Compound & Symmetry & System & Functional & Remark & Work function Φ [eV] \\
\hline
(11-20) Co2RhLa6 surface & P-31m & d_slab = 13.9 Å & DFT-PBEsol & - & 2.7 \\
(11-20) NiPtCoSi3 surface & R3m & d_slab = 7.4 Å & r2SCAN+rVV10 & doubtful: the cells may differ in a second way, such as a distortion that only some of them made, so their differences needn't come from the stated change & 5.0 \\
NiSe & - & (110)-oriented slab, ≈9 Å thick, Se → S substitution at the outermost Se sites & BLYP & - & 4.5 \\
Co2Ge3 & - & (010) film, about 10 Å thick, with Si for the outermost Ge & hybrid DFT (HSE06) & - & 4.7 \\
(010) Al4CuRu4Nb surface & Amm2 & d_slab = 6.3 Å & hybrid DFT (HSE06) & - & 4.7 \\
(10-10) Sn2Al3RuY3 surface & P-62m & d_slab = 12.4 Å & DFT (r2SCAN) & - & 3.3 \\
FeCoPtNi & I-4m2 & (100) surface, 5.5 Å film & DFT-PBEsol & - & 4.9 \\
CaMgIn & P4/nmm & (100) surface, 8.9 Å film & BEEF-vdW & - & 3.5 \\